Compound; Symmetry; System; Method; Remark; Result
a 4-atom Ti cluster on bare ZrN(100); -; unreacted with the surface; DFT (PBEsol); "the same calculation in r2SCAN+rVV10 missed its lab check; its magnetic state differs between methods"; energy of the heaped or upright form less the flat-lying form 2.88 eV
gaseous MoMeCl3⁻; -; quartet, anion of: trichloro(methyl)molybdenum; r²SCAN-D4//ωB97X-D3(BJ); the doublet is spin-contaminated, so the true gap may differ much; electronic spin-state splitting E_doublet − E_quartet 0.56 eV
monoclinic P21/c ZrO2 co-doped with La (6.25%) and Ta (6.25%) on the cation sublattice; -; clamped to the polar phase's (001) plane at +2% biaxial strain, in its own lowest orientation, one quasi-random Zr28La2Ta2O64 cell; DFT (PBEsol); not checked against measurements; "short lattice constant of the pseudocubic cell 5.174 angstrom; pseudocubic lattice parameter b_pc, with a_pc ≤ b_pc ≤ c_pc 5.188 angstrom; longest pseudocubic lattice parameter 5.382 angstrom"
CoCl2(10-14) surface; -; reaction Co* + Cl* + HCOOH(g) → Co(HCOO)* + HCl(g) at a top Co atom (originally bonded to 5 Cl), 1.49 nm² cell; r²SCAN+rVV10; not checked against measurements; reaction energy ΔE for taking up the ligand 0.15 eV
amorphous InGaZnO4 (a-InGaZnO4); -; "O atom (neighbours Zn at 1.86 Å (which has 3 O), Ga at 1.87 Å (4 O), Ga at 1.91 Å (4 O); 2.46 Å from the defect) at an O vacancy (charge 0; the missing O was bonded to 2 Ga and 2 Zn; nearest metals Ga at 1.4 Å, Zn at 1.6 Å, Zn at 2.3 Å, Ga at 2.4 Å and Zn at 3.5 Å)"; LAK with a full core hole on r²SCAN geometries; "such values missed their lab check; a learned potential made the glass"; "O K-edge NEXAFS onset shift referenced to the same atom without the defect 0.04 eV; ΔE_centroid (O K-edge XAS, relative to the same atom without the defect) 0.03 eV"
SnF2Br + Br⁻ channel of DEA to gaseous SnF2Br2; -; -; r²SCAN-D4//ωB97X-D3(BJ); not checked against measurements; E_th (thermochemical, 0 K) -0.35 eV
SiH(NiPr2)⁻ formation by gas-phase elimination of atomic H from SiH2(NiPr2)⁻; -; -; ωB97M-V//ωB97X-D3(BJ); not checked against measurements; dissociation energy at 0 K 3.20 eV
step in which adsorbed (CH3)3CN and adsorbed O react to give adsorbed CH3C(CH2)(CH3)N and adsorbed OH on Mo(110); -; -; harmonic transition-state theory on optB88-vdW//rev-vdW-DF2; the same calculation in rev-vdW-DF2 missed its lab check on barriers; "log10 of the site-normalized forward rate constant in s⁻¹ at unit coverages, 200 °C -4.3; log10 of the site-normalized forward rate constant in s⁻¹ at unit coverages, 300 °C -1.4; log10 of the site-normalized forward rate constant in s⁻¹ at unit coverages, 400 °C 0.6; log10 of the reverse reaction rate per site in s⁻¹ at unit coverages and 300 °C 7.3"
amorphous Ga2O3 (a-Ga2O3); -; "O atom (bonded to 3 Ga; 3.33 Å from the defect) at interstitial H (charge -1; as a hydroxyl; nearest metals Ga at 2.6 Å, Ga at 2.6 Å, Ga at 2.8 Å, Ga at 2.8 Å and Ga at 2.9 Å)"; LAK on r²SCAN geometries; "such values missed their lab check; a learned potential made the glass; metals trap two of the electrons, and in HSE06 such forms are almost never as stable as charge +1"; nuclear quadrupole coupling constant C_Q of ¹⁷O 4.88 MHz
c-boron nitride; -; Si-vacancy pair (Si_B–V_N), charge -2, atom: Si with 3 B at 1.94 Å and 3 N at 2.04 Å, part of the defect; HSE06 ΔSCF on r²SCAN geometries; "such values missed their lab check; the frozen core may make Si's shifts 10 to 20% too large"; Si 2p binding energy minus that of silicon substituting for boron in charge state +1 -6.03 eV
rutile TiO2 with 4 Ce for Ti in 8 formula units; -; one quasi-random cell, stress-free, space group P1, the ideal rutile cell's axes a ≤ b; DFT-LDA; "not checked against measurements; the rutile cell is partly reconstructed"; "lattice parameter a 4.763 angstrom; length of lattice vector b 4.766 angstrom; c-axis length 3.320 angstrom; unit-cell volume per formula unit (V/Z) 37.44 Å³; largest departure of a unit-cell angle from 90° 6.3 °"
P42/nmc tetragonal Hf0.5Zr0.5O2, Ba on 3.12% of cation sites, compensating O vacancies on 1.56% of O sites; -; clamped to the polar phase's (001) plane at -2% biaxial strain, in its own lowest orientation, one quasi-random Zr16Hf15BaO63 cell; r²SCAN+rVV10; "not checked against measurements; the tetragonal cell is distorted, and is tetragonal only on average"; theoretical E_gap (counting any defect levels) 4.3 eV
Ge(110) with H termination away from the reaction site; -; reaction BH3(g) → BH2* + H* (dissociative adsorption) at two bonded surface atoms (bare Ge and bare Ge), 1.36 nm² cell; HSE06-D3(BJ)//r²SCAN+rVV10 with a CCSD(T) cluster correction; r2SCAN+rVV10 missed its lab check on barriers; "activation barrier relative to the start of the reaction pathway 0.19 eV; E_TS relative to separated reactants -0.69 eV; reverse reaction barrier 0.70 eV"
amorphous Al2O3 film surface with an areal OH density of 7.2/nm²; -; "reaction Mo(CO)6 → Mo(CO)5* + CO at a full inhibitor layer of 1,3-dimethylimidazol-2-ylidene (bound by IMe → IMe*; 0.9 per nm²), 1.11 nm² cell"; r²SCAN+rVV10; "one patch of a glass that a learned potential made; the slab has a lower form"; "transition-state Mo–O distance (reacting atoms) 2.73 angstrom; transition-state Mo–C distance (reacting atoms) 2.75 angstrom"
aluminum antimonide (AlSb); -; Hf substitutional on Al (Hf_Al); HSE06 hybrid DFT; "spin-orbit coupling matters here, and is left out; less sure for a partly filled d or f shell; this method missed its lab check"; "(+/0) level relative to the valence band maximum 1.06 eV; (+/0) level's depth below the conduction band minimum 0.69 eV; (0/-) level relative to the valence band maximum 1.60 eV; (0/-) level's depth below the conduction band minimum 0.16 eV"
bare (100) face of TiN; -; "reaction Ru(EtCp)(dmpd) → Ru(dmpd)* + EtCp* (Ru(EtCp)(dmpd) = (2,4-dimethylpentadienyl)(ethylcyclopentadienyl)ruthenium) at a full inhibitor layer of ethanol (bound by EtOH → C2H5O* + ½ H2; 6.7 per nm²), less one molecule per cell,, 1.78 nm² cell"; optB88-vdW//r²SCAN+rVV10; "not checked against measurements; a surface atom is drawn up, over an unknown barrier; from a constrained structure, not a true saddle; its electronic state is in doubt"; "E_TS relative to the separated reactants 3.51 eV; transition-state energy relative to the adsorbed state 4.42 eV; change in transition-state energy on inhibition, inhibited minus uninhibited, most favourable site on each surface 3.32 eV"
Pt(111) without adsorbates; -; one impact of a neutral 14.3 eV Xe atom, incident at 45° from the normal, on a line that passes 1.72 Å from Pt at the top and 1.99 Å from Pt at the top, slab at 0 K, depths below the host's highest atom, negative above it; r²SCAN molecular dynamics; one trajectory, not a mean; instantaneous slab kinetic energy (t = 299 fs) 2.20 eV
a free-standing (111) film of 5 cation layers cut from polar orthorhombic (Pca21) Hf0.5Zr0.5O2; -; polar axis c, Hf and Zr in alternate planes, with 3 H2O taken up on each face per 45 Å² cell; one-shot HSE06 on r²SCAN+rVV10 orbitals and geometries; not checked against measurements; bulk energy of the parent phase with respect to monoclinic P21/c bulk 66.1 meV per cation
molybdenum disilicide (MoSi2); I4/mmm, No. 139; substitutional B on the Si site at a stacking fault on the (110) plane, with a shift of 1/4[1-11]; RPBE on r²SCAN geometries; not checked against measurements; E_seg at the site nearest the fault plane, negative for binding -0.220 eV
Ca-doped Pbcn HfO2 (3.12 cat.% Ca) with compensating O vacancies on 1.56% of O sites; -; clamped to the polar phase's (001) plane at -2% biaxial strain, in its own lowest orientation, one quasi-random Hf31CaO63 cell; r²SCAN+rVV10; -; "volume per cation site 35.96 Å³; average in-plane stress (positive = tensile, negative = compressive) -3.1 GPa"
clean (110) facet of W; -; "tetrakis(dimethylamido)hafnium adsorbed on a full inhibitor layer of trimethoxy(propyl)silane (bound by Si(nPr)(OMe)3 → SiC5H13O2* + CH2O* + ½ H2; 2.0 per nm²), less one molecule per cell,, 1.48 nm² cell"; rev-vdW-DF2//r²SCAN+rVV10; "not checked against measurements; the reference layer relaxed to a lower form"; E_ads of the molecule (negative = bound) -1.56 eV
coherently strained Ta on TiN(111) with a full O monolayer where the next N layer would sit; -; -; rev-vdW-DF2; "the same calculation in r2SCAN+rVV10 missed its lab check on wetting; an idealized termination"; "ΔE per atom for adding monolayer 1 from unstrained bulk metal (< 0 for wetting) 1.31 eV; energy change per atom on transferring metal from its unstrained bulk to monolayer 2 -0.01 eV; energy change per atom on transferring metal from its unstrained bulk to monolayer 3 0.07 eV; surface energy change Δγ at 1 ML, with the film metal referenced to its bulk 2.72 J/m^2; adsorption energy per atom of the first monolayer, free-atom reference (positive = exothermic) 6.94 eV"
wurtzite AlN; #186; Bi at the Al position; HSE06 hybrid DFT; "spin-orbit coupling matters here, and is left out; the host's gap may be too narrow"; "(2+/+) level relative to the valence band maximum 1.95 eV; (2+/+) level's depth below the conduction band minimum 3.65 eV; (+/0) level relative to the valence band maximum 2.62 eV; (+/0) level's depth below the conduction band minimum 2.98 eV"
a 3-layer stack of InSe in AbbA BaaB AbbA stacking; -; sites lettered from the bottom, anions in capitals; rev-vdW-DF2; not checked against measurements; "V_2 − V_1 (mean electrostatic potential at each layer's atoms, layers numbered from the bottom) 16.6 mV; V_3 − V_2 (mean electrostatic potential at each layer's atoms, layers numbered from the bottom) -16.6 mV"
CF3CO adsorbed on Rh(211); -; -; rev-vdW-DF2; -; "nearest-neighbour O_ads–Rh_surf distance 2.04 angstrom; nearest-neighbour C_ads–Rh_surf distance 2.05 angstrom; oxygen–carbon bond length in the adsorbate 1.31 angstrom; C–C bond length in the adsorbate 1.54 angstrom; maximum C–F bond distance in the adsorbate 1.36 angstrom"
bare Cu(111); -; Hf atom (bonded to 3 N and 5 C) of intact adsorbed HfCp(NMe2)3, coverage 0.67 per nm²; RPBE ΔSCF on r²SCAN+rVV10 geometries; "its lab check passed, but had no case like this; its calibration, in a metal, may not carry over; less sure for a transition metal in a compound"; hafnium 4f7/2 electron binding energy below the Fermi level after calibration against a single experimental peak 16.05 eV
surface step NH2* + O* ⟶ NH* + OH* on Al3Ti(110) terminated by Al; -; -; RPBE//rev-vdW-DF2; -; E_a relative to separately adsorbed reactants 0.97 eV
O vacancy in a stack of amorphous HfO2 sandwiched between TaN(001) electrodes; -; 7.7 Å from the electrode's outer plane at interface 1, in the amorphous HfO2, at a site bonded to 4 Hf, 8.0×10¹³ per cm²; r2SCAN meta-GGA; "one site in one model; only metastable here; not checked against measurements"; "ΔE_f at the gate-electrode Fermi level, O2 molecules as reference 6.57 eV; scavenging energy for moving this site's O to an interstitial site inside the electrode (negative = favourable) 5.54 eV; scavenging energy for moving this site's O into an existing N vacancy in the electrode (negative = favourable) 4.65 eV; ΔE_seg of O from this site to the nearer interface (negative = favourable) 1.27 eV"
Ti3AlC(001)/a-HfO2/Ti3AlC(001) stack; -; "O atom (bonded to 3 Hf at 2.04 to 2.19 Å and 1 Ti at 2.08 Å; 2.1 Å into the amorphous HfO2 from the electrode's outer plane) in a stack"; LAK ΔSCF on r²SCAN geometries; "atoms' shifts narrowly missed their lab check; one small model of the interface; the stack's own moments are left out; the shift's zero is unsure by a few tenths of an eV"; O 1s binding energy shift relative to the average in amorphous HfO2 at 3 to 5.5 Å from the metal 0.04 eV
AlTa2C MAX phase; P63/mmc, No. 194; r2SCAN structure; HSE06 + Boltzmann transport with a constant mean free path; "the same calculation in r2SCAN missed its lab check; so anisotropic that a polycrystal's value can lie far from the mean"; "initial slope dρ_H/dB of the ordinary Hall resistivity for B ∥ a at 295 K (negative if electron-like) -4.31 ×10⁻¹⁰ m³/C; 295 K low-field ordinary Hall coefficient (B along c, electrons negative, holes positive) -1.36 ×10⁻¹⁰ m³/C; orientation-averaged normal Hall coefficient at 295 K (low field, negative for n-type conduction) -3.33 ×10⁻¹⁰ m³/C"
ferroelectric orthorhombic zirconia; -; N substitutional on O (N_O), on the 4a site with 3 Zr + 1 O neighbours at a mean 2.23 Å, with the pure elements as reservoirs; r²SCAN with HSE06 band edges; not checked against measurements; "midgap formation energy 4.74 eV; favoured charge state with the Fermi energy at the middle of the band gap -1 e"
O interstitial in an amorphous In-Zn mixed oxide (In:Zn = 5:1 by moles of metal); -; at a site where it rests at charge 0 as a peroxide ion, with O bonded to Zn at 1.95 Å, In at 2.36 Å, and O bonded to Zn at 2.12 Å, In at 2.15 Å, Fermi level at the conduction band minimum, against ½O2; HISS; "a learned potential made the glass; not checked against measurements, and a related check on crystals missed; one site in one model"; "E_form, charge state 0 0.36 eV; E_form, charge state -2 -0.98 eV"